1. orthorhombic ZrNbCo (Fmmm, No. 69): r2SCAN CIELAB lightness 82, a* 3, b* 2, CIELAB chroma C* 3
2. Sc4NiPt3 (Pmmm): r2SCAN CIELAB lightness 74, a* 0.00, b* 28, CIELAB chroma C* 28
3. YIr2Si2 (P4/nmm): r2SCAN CIELAB lightness 76, a* 0.00, b* 5, CIELAB chroma C* 6
4. hexagonal Y$_3$RhPd$_2$In$_3$ (P$\bar{6}$2m, No. 189): r2SCAN CIELAB lightness 73, a* 1, b* -5, CIELAB chroma C* 5
5. hexagonal BaHgSn (P6$_3$/mmc, No. 194): r2SCAN CIELAB lightness 73, a* 8, b* 6, CIELAB chroma C* 10
6. MgCu2In2 (Pmmn): r2SCAN CIELAB lightness 82, a* 2, b* -6, CIELAB chroma C* 6
7. SrAuZn2Ge (I4mm): r2SCAN CIELAB lightness 77, a* -2, b* -5, CIELAB chroma C* 6
8. monoclinic Ir$_2$InSi (P2/m, No. 10): r2SCAN CIELAB lightness 72, a* -1, b* -1, CIELAB chroma C* 1
9. tetragonal PtCu$_2$Zn$_4$ (I4/mmm, No. 139): r2SCAN CIELAB lightness 85, a* -2, b* 14, CIELAB chroma C* 14
10. tetragonal ZrTiN$_2$ (P4/mmm, No. 123): r2SCAN CIELAB lightness 89, a* -5, b* 48, CIELAB chroma C* 48
11. tetragonal La$_2$Rh$_2$AsPO$_2$ (P4mm, No. 99): r2SCAN CIELAB lightness 68, a* -3, b* 3, CIELAB chroma C* 5
12. rhombohedral Zr$_8$C$_3$ON$_3$ (R$\bar{3}$m, No. 166): r2SCAN CIELAB lightness 77, a* 1, b* 23, CIELAB chroma C* 23